Calculated properties

Crystal & Space group & Case & Theory & Remark & Average electron effective mass [m₀] \\
\hline
spinel zinc thioaluminate & - & - & PBEsol & - & 0.42 \\
ordered KTa$_{0.5}$Nb$_{0.5}$O$_{3}$ & P4mm & +2% biaxial strain in the (001) plane & PBE & doubtful & 0.43 \\
SnS2O6 & Pa-3 & - & LDA & - & 0.34 \\
LaAlO3 & Imma & -3% biaxial strain in the (001) plane & PBEsol & - & 0.63 \\
GaSc$_{2}$N$_{3}$ & P$\bar{3}$m1 & on the lattice of Sc2AlN3 & WC & - & 0.38 \\
Ba$_{2}$SrF$_{6}$ & P$\bar{3}$m1 & - & PBE & - & 0.49 \\
GeSi$_{2}$N$_{4}$ & Pm & - & PBE+D3(BJ) & - & 0.45 \\
KAsF6 & R-3 & - & LDA & - & 0.97 \\
titanium orthosilicate & C2 & +2% biaxial strain in the (001) plane, other dimensions held & MS2 & doubtful & 7.73 \\
ordered MoS$_{0.75}$SeTe$_{0.25}$ & Cm & +1.6% uniaxial strain along [010] & PBE+D3(BJ) & doubtful & 0.65 \\
beta-indium sulfide & - & - & LDA & - & 0.15 \\
ordered InGa$_{0.5}$Al$_{0.5}$S$_{3}$ & P$\bar{6}$m2 & - & PW91 & - & 0.10 \\
NbLiS$_{3}$ & R3c & +1.5% biaxial strain in the (0001) plane & PBE & doubtful: the result may have an error that comes from the set-up or the analysis & 0.56 \\
ordered Hf$_{0.5}$Ti$_{0.5}$O$_{2}$ & P$\bar{4}$m2 & - & PBEsol & doubtful & 1.04 \\
TaLaBa$_{2}$O$_{6}$ & C2/m & - & TPSS & doubtful & 0.75 \\
ZnBeCd$_{4}$Se$_{2}$Te$_{4}$ & P3m1 & - & PBEsol & doubtful: the gap is so narrow that the bands may be inverted & 0.07 \\
monoclinic hafnium oxide & P2$_{1}$/c & at 7.5 GPa & WC & - & 1.28 \\
Ba2TiPbO6 & Amm2 & - & PBE & - & 0.77 \\
TiPbO$_{2}$S & P4mm & at 5 GPa & r2SCAN & doubtful & 0.88 \\
ordered Mg$_{0.5}$Zn$_{0.5}$O & R$\bar{3}$m & -1% biaxial strain in the (0001) plane & PBE & - & 0.27 \\
germanium selenide & - & freestanding sheet & PW91 & doubtful & 0.20 \\
ordered In$_{0.25}$Ga$_{0.75}$P & R3m & - & LAK & - & 0.21 \\
In2SeS & Pmn21 & - & mBJ & - & 0.38 \\
ordered Ga$_{0.25}$Al$_{0.75}$N & Cm & - & LDA & - & 0.28 \\